First-principles data

## five-coordinate site of ScF₃(100), reaction Sc(DME)* + 3 F* → Sc vacancy + ScF3(DME)(g) (DME = 1,2-dimethoxyethane) at a top Sc atom (originally bonded to 5 F), 1.62 nm² slab cell
HSE06-D3(BJ)//r2SCAN+rVV10 results
remark: not checked against measurements; includes a rearrangement of the surface; the vacancy's form may be peculiar to r2SCAN+rVV10
energy required for desorption of the etch product: 5.88 eV

## H transfer from adsorbed CH₃CHNCH₃ to the Ni/Si-terminated NiSi(010) surface (unit cell with b < a < c) to give CH₃CNCH₃* and H*
r2SCAN+rVV10//rev-vdW-DF2 results
remark: the same calculation in rev-vdW-DF2 missed its lab check
energy barrier for the surface reaction from the adsorbed initial state: 0.79 eV
saddle-point energy with respect to the gaseous reactant: -1.82 eV